{"formula": "CsCl-type AgLa", "sg": "Pm-3m, #221", "case": "(110) surface, d_slab = 8.0 Å", "xc": "WC", "remark": "doubtful: it includes the strain energy of another functional's geometry", "E_surf [J m-2]": 0.87}
{"formula": "IrRh2Sc3Sn3", "sg": "P-62m, #189", "case": "(10-10) surface, d_slab = 12.8 Å", "xc": "PET-OMAD-S (machine-learned potential)", "E_surf [J m-2]": 1.47}
{"formula": "BaRh2In", "sg": "P63/mmc", "case": "(10-10) surface, 4.0 Å film", "xc": "GGA-PBEsol", "E_surf [J m-2]": 1.24}
{"formula": "Pd6SnTe2", "sg": "I4mm", "case": "(100) surface, 6.0 Å film", "xc": "GGA-PBEsol", "E_surf [J m-2]": 1.10}
{"formula": "Pd3AuSn2Sb6", "sg": "R-3", "case": "(0001) surface, 3.8 Å film", "xc": "HSE", "remark": "doubtful: it includes the strain energy of another functional's geometry", "E_surf [J m-2]": 0.39}
{"formula": "Al2NiPtTi2", "sg": "P-6m2, #187", "case": "(11-20) surface, d_slab = 4.3 Å", "xc": "MACE-MPA-0 (machine-learned potential)", "E_surf [J m-2]": 1.76}
{"formula": "RbMnO4", "sg": "Pnma", "case": "(001) surface, 3.8 Å film", "xc": "HSE", "E_surf [J m-2]": 0.10}
{"formula": "O3TiW", "sg": "C2/m, #12", "case": "(100) surface, d_slab = 10.4 Å", "xc": "HSE", "remark": "doubtful: it includes the strain energy of another functional's geometry", "E_surf [J m-2]": 1.13}
{"formula": "Al2AuGaLa", "sg": "Imm2, #44", "case": "(100) surface, d_slab = 6.5 Å", "xc": "DFT-LDA", "remark": "doubtful: it includes the strain energy of another functional's geometry", "E_surf [J m-2]": 1.37}
{"formula": "Pd2Se3", "sg": "R-3c", "case": "(0001) surface, 8.2 Å film", "xc": "HSE", "remark": "doubtful: it includes the strain energy of another functional's geometry", "E_surf [J m-2]": 0.28}
{"formula": "C2Hf4N3Zr", "sg": "I4mm, #107", "case": "(110) surface, d_slab = 4.6 Å", "xc": "r²SCAN", "E_surf [J m-2]": 1.79}
{"formula": "FeLa2O6Sn", "sg": "R-3, #148", "case": "(11-20) surface, d_slab = 11.6 Å", "xc": "r²SCAN", "remark": "not the ground state", "E_surf [J m-2]": 0.69}
{"formula": "Nb5Se4", "sg": "I4/m, #87", "case": "(110) surface, d_slab = 20.9 Å", "xc": "r²SCAN", "E_surf [J m-2]": 0.62}
{"formula": "ordered PbS0.2Se0.4Te0.4", "sg": "C2/m, #12", "case": "(010) surface, d_slab = 6.6 Å", "xc": "PET-MAD-S 1.6 (machine-learned potential)", "E_surf [J m-2]": 0.53}
{"formula": "C4Ta2WZr", "sg": "I-4m2, #119", "case": "(100) surface, d_slab = 4.5 Å", "xc": "r2SCAN+SOC", "remark": "doubtful: it includes the strain energy of another functional's geometry", "E_surf [J m-2]": 1.52}
{"formula": "FrHPo", "sg": "Amm2, #38", "case": "(010) surface, d_slab = 9.4 Å", "xc": "HISS", "E_surf [J m-2]": 0.19}